DFT results

Crystal & Space group & System & Theory & Calculated energy of the lowest unoccupied state relative to the highest occupied state [eV] & net spin magnetisation per cell [μB] & Largest single-site spin moment (m$_{max}$) [μB] \\
\hline
AlSeI & C2/m & Te substituting for I, 1 in 12 & HSE06+D3(BJ) & 1.456 & 1 & 0.556 \\